First-principles data

Within DFT-r2SCAN, AuIn8Sn2 (C2/m) is found to have a n(Sn 5s) per atom summed over filled states of 1.5, a centroid of the occupied Sn 5s PDOS (EF = 0) of -6.77 eV, a n(Sn 5p) per atom summed over filled states of 2.5 and a centroid of the occupied Sn 5p PDOS (EF = 0) of -3.01 eV.
Within r2SCAN+U, brannerite-type manganese(II) metavanadate (C2/m) is found to have a n(Mn 3d) per atom summed over filled states of 5.1, an occupied Mn 3d band centre relative to the VBM of -2.89 eV, a n(V 3d) per atom summed over filled states of 2.9, an occupied V 3d band centre relative to the VBM of -4.76 eV, a n(O 2p) per atom summed over filled states of 4.8 and an occupied O 2p band centre relative to the VBM of -3.93 eV.